LaPtNiSi (R3m)
functional: r2SCAN meta-GGA
product of resistivity and electron mean free path in the ab plane: 10.43 10⁻¹⁶ Ω m²
ρλ along the c-axis: 31.11 10⁻¹⁶ Ω m²

ScZn2Sb (I4/mmm), fixed ScAu2Sb cell
functional: DFT (PBEsol)
product of resistivity and electron mean free path in the ab plane: 9.906 10⁻¹⁶ Ω m²
ρλ along the c-axis: 7.752 10⁻¹⁶ Ω m²

ZrAuIn (P63mc)
functional: DFT (PBEsol)
product of resistivity and electron mean free path in the ab plane: 36.67 10⁻¹⁶ Ω m²
ρλ along the c-axis: 34.34 10⁻¹⁶ Ω m²
ν (Hill average): 0.292
polycrystalline P-wave velocity: 4.112 km/s
polycrystalline transverse sound velocity: 2.227 km/s
θ_D from elastic constants: 270.7 K

IrNiSi4 (R-3m)
functional: DFT (PBEsol)
product of resistivity and electron mean free path in the ab plane: 16.31 10⁻¹⁶ Ω m²
ρλ along the c-axis: 18.18 10⁻¹⁶ Ω m²
ν (Hill average): 0.382
polycrystalline P-wave velocity: 5.777 km/s
polycrystalline transverse sound velocity: 2.527 km/s
θ_D from elastic constants: 351.2 K

HfIr2Cu (I4/mmm), fixed TaIr2Cu cell
functional: r2SCAN meta-GGA
product of resistivity and electron mean free path in the ab plane: 9.045 10⁻¹⁶ Ω m²
ρλ along the c-axis: 12.26 10⁻¹⁶ Ω m²

YRuAl (P-6m2), fixed YRuGa cell
functional: DFT (PBEsol)
product of resistivity and electron mean free path in the ab plane: 8.814 10⁻¹⁶ Ω m²
ρλ along the c-axis: 19.62 10⁻¹⁶ Ω m²

MgScTa (P3m1)
functional: optPBE-vdW
product of resistivity and electron mean free path in the ab plane: 17.45 10⁻¹⁶ Ω m²
ρλ along the c-axis: 96.05 10⁻¹⁶ Ω m²

ScPt2 (I4/mmm)
functional: DFT (PBEsol)
product of resistivity and electron mean free path in the ab plane: 16.10 10⁻¹⁶ Ω m²
ρλ along the c-axis: 7.996 10⁻¹⁶ Ω m²